First-principles data

formula	system	functional	remark	out-of-plane polar offset Δz(cation–anion) at cation plane 2 [Å]	out-of-plane polar offset Δz(cation–anion) at cation plane 3 [Å]	out-of-plane polar offset Δz(cation–anion) at cation plane 4 [Å]	out-of-plane polar offset Δz(cation–anion) at cation plane 5 [Å]	out-of-plane polar offset Δz(cation–anion) at cation plane 6 [Å]	out-of-plane polar offset Δz(cation–anion) at cation plane 7 [Å]
ferroelectric Pca2_1 HfO2(001) film sandwiched between Mo(110) electrodes under short-circuit conditions	8 cation planes thick, bcc Mo strained to fit the film, abrupt single-domain model, polarization counted from cubic fluorite, with 1/2 O removed for each outermost cation at its top interface, polarized away from the top interface, planes counted from the interface that the polarization points away from	r²SCAN+rVV10	not checked against measurements	0.30	0.31	0.31	0.31	0.32	0.32